First-principles data

1. NbS8TiW2 (P3m1, #156): PBE+D3(BJ) volume 18 Å³/atom